Computed values

## amorphous MoO3 with 4.1 OH per nm² (a model of molybdenum's native oxide) versus amorphous SiO2 with 4.1 OH per nm², initial uptake of bis(2,4-dimethylpentadienyl)ruthenium with no inhibitor, precursor at 10 Pa
transition-state theory on rev-vdW-DF2//r2SCAN+rVV10 (no better than guessing on published processes) results
remark: this method missed its lab check on sticking probabilities; first steps on ideal surfaces, not a film's selectivity; one patch of a glass that a learned potential made; the slab has a lower form; this approach missed its lab check on selectivity; uptake on SiO2 is rough; uptake on oxidised Mo is rough
log₁₀ of the uptake selectivity ratio, oxidized Mo over SiO2, at 150 °C: -0.9
log₁₀ of the uptake selectivity ratio, oxidized Mo over SiO2, at 250 °C: -1.8
log₁₀ of the uptake selectivity ratio, oxidized Mo over SiO2, at 350 °C: -2.1